PBEsol predicts that monoclinic Si3GeC4 (Cm) has a volume of 10.7 Å³ per atom.